Calculated properties

r2SCAN run on half-Heusler MgPtSb (F-43m), ε_biax = +0.5% in the (110) plane finished: density = 9.047 g/cm³, mean distance to the nearest neighbour = 2.725 Å, shortest distance from Sb to its first shell of neighbours = 2.726 Å, longest distance from Sb to its first shell of neighbours = 2.733 Å, strain normal to the (110) plane = -0.504 %
HSE06 run on AgCuAl2Te4 (I-4), ε_biax = +1% in the (100) plane finished: computed band gap = 2.0 eV
EV93 run on FrKTiCl6 (F-43m) (remark: doubtful) finished: hole mass (harmonic mean over directions) = 2.243 m_e
SOGGA run on GaIn4P2As3 (Imm2) finished: formation energy = -0.2 eV/atom
HISS run on KLiCu2Br4 (I222), -0.5% strain applied along the [010] axis finished: volume = 29 Å³/atom
r2SCAN run on Sn2O3 (R-3) (remark: doubtful: it includes the strain energy of another functional's geometry) finished: formation energy = -1.6 eV/atom
PBEsol run on ordered Ge0.125Si0.875 (P3m1), ε_biax = -1.5% in the (10-10) plane (remark: doubtful: the gap is so narrow that the bands may be crossed or inverted) finished: computed smallest direct gap = 0.646 eV
mBEEF run on Pt2CuB (P-3m1) finished: volume = 13 Å³/atom
HSE06 run on Lu4SnC2Bi (P-6m2) finished: computed band gap = 0.0 eV
optPBE-vdW run on Ti3AuAl2 (P4/mmm) finished: volume = 17 Å³/atom
N12 run on CaPbTi2O6 (Pmm2) (remark: doubtful) finished: hole mass (harmonic mean over directions) = 1.460 m_e
r2SCAN run on KLiMg2Bi2 (P4mm) finished: volume = 32 Å³/atom
SevenNet-l3i5 (machine-learned potential) run on CsSbSTe (R3m) (remark: without LO-TO splitting) finished: highest zone-center phonon = 193 cm-1
r2SCAN0 run on Rb4AuHCl2 (P2/m) finished: computed smallest direct gap = 4.376 eV
PBEsol run on Sc2Te2Se (Cc), [010]–[001] shear strain: +3% finished: computed band gap = 0.3 eV
HSE06 run on GaSiO3 (P-31m) finished: density = 4.214 g/cm³, mean distance to the nearest neighbour = 1.723 Å, lattice constant a = 4.845 Å, lattice constant c = 5.653 Å, mean distance from the Ga site to its 6 nearest neighbours = 1.973 Å
PBEsol run on Cs4AuCuAs2 (C2/m), at p = 2 GPa finished: lowest optical phonon at the zone centre (negative if imaginary) = 40.60 cm⁻¹
PBEsol run on MgHg2Se2Te (Imm2) finished: volume = 30 Å³/atom
optB88-vdW run on HfW2TiSi4 (Pm) (remark: doubtful: it includes the strain energy of another functional's geometry) finished: formation energy = -0.3 eV/atom
LDA run on TiNi2As2 (P-3m1) finished: volume = 14 Å³/atom
r2SCAN run on CsRbPb2STe2 (Cm), [001]–[010] shear strain: +1.8% finished: mean distance to the nearest neighbour = 3.059 Å, shortest distance from S to its first shell of neighbours = 2.714 Å, longest distance from S to its first shell of neighbours = 2.718 Å
HSE06 run on Au4Si (Im-3m) finished: computed band gap = 0.0 eV
HSE06 run on BiMoN3 (Cmcm), -3% (001) biaxial strain, out-of-plane dimension fixed finished: mean distance to the nearest neighbour = 1.907 Å, shortest distance from Mo to its first shell of neighbours = 1.790 Å, longest distance from Mo to its first shell of neighbours = 1.912 Å
optB88-vdW run on Li2RhGa (F-43m) finished: density of states within about 0.2 eV of the Fermi level = 0.339 states/eV per atom, mean Fermi velocity = 7.559 10⁵ m/s